Simulation summary

ZrCp(NMe2)3 adsorbed on amorphous InGaZnO4 with 6.9 OH per nm², non-dissociative adsorption, θ = 0.86 nm⁻² | r2SCAN+rVV10 (remark: one small patch, and a learned potential made the glass; the surface is metastable, as it has a lower form; at best metastable, as a reacted form is lower in r2SCAN+rVV10) | E_def(surface): 1.95 eV | distortion energy of the adsorbate, E_dist,ads: 2.21 eV | interaction energy between the distorted adsorbate and distorted surface: -5.83 eV | change in nonlocal dispersion energy on adsorption: -1.26 eV
amorphous SiO2 surface with an OH density of 4.1 nm⁻², reaction [C4H10O2Si]H* + MoO2Cl2 → [C4H10O2Si]MoO2Cl* + HCl at a full inhibitor layer of butyltrihydroxysilane (bound by Si(nBu)(OH)3 + H* → SiC4H11O2* + H2O; 2.8 per nm²), slab cell with a surface area of 1.45 nm² | r2SCAN+rVV10 (remark: one patch of a glass that a learned potential made; the slab has a lower form) | d(H–Cl) of the reacting pair at the TS: 1.38 Å | d(Mo–O) of the reacting pair at the TS: 1.97 Å | d(O–H) of the reacting pair at the TS: 1.48 Å | d(Mo–Cl) of the reacting pair at the TS: 2.87 Å
amorphous HfO2 surface with an OH density of 6.7 nm⁻², reaction O-H* + HfCp2Cl2 → O-Hf(C5H5)Cl2* + CpH (HfCp2Cl2 = dichlorobis(cyclopentadienyl)hafnium) at a full inhibitor layer of aniline (bound by aniline + OH* → C6H6N* + H2O; 4.2 per nm²), less one molecule per cell,, A = 1.19 nm², P = 10 Pa | transition-state theory on rev-vdW-DF2//r2SCAN+rVV10 (remark: not checked against measurements; from a constrained structure, not a true saddle; one patch of a glass that a learned potential made; other bonds change too; with estimated vibrations) | log10 of the site-normalised net rate (s⁻¹) at 150 °C, parallel reactions not considered: -23.2 | log10 of the site-normalised net rate (s⁻¹) at 250 °C, parallel reactions not considered: -19.2 | log10 of the site-normalised net rate (s⁻¹) at 350 °C, parallel reactions not considered: -16.5
S-adsorbed Ru(0001) (θ = 15.9 S/nm², initially adsorbate-free surface), A = 0.76 nm² per surface cell | r2SCAN+rVV10 (remark: a rebuilt layer, which a real surface needn't reach; this method missed its lab check on level shifts) | WF: 5.09 eV | work function change relative to the unmodified surface: 0.01 eV
diamond cubic Si in Fd-3m, interstitial Ca, in its lowest form at each charge | DFT-HSE06 | trap level E_t − E_v (2+/+): 0.90 eV | pressure derivative of the (+2/+1) level position above the valence-band maximum: -18 meV/GPa | d[E_C − ε(+2/+1)]/dP: 0 meV/GPa
thermal ALD of Mo on Mo(110) from MoO2I2, then Si2H6, doses: 10 Pa for 2 s then 100 Pa for 10 s, with 5 s purges | a mean-field microkinetic model on RPBE//rev-vdW-DF2 (worse than guessing on published processes) (remark: this model missed its lab check; some by-products' volatility is assumed; saturation is unsure, as dense layers rebuild the surface; no growth of Mo, with solid SiO2 favoured; that may be false, as this functional puts deposition too far uphill) | net Mo atom uptake per ALD cycle at 100 °C: 0.00 atoms/nm² | net Mo atom uptake per ALD cycle at 200 °C: 0.00 atoms/nm² | net Mo atom uptake per ALD cycle at 300 °C: 0.00 atoms/nm² | net Mo atom uptake per ALD cycle at 400 °C: 0.015 atoms/nm²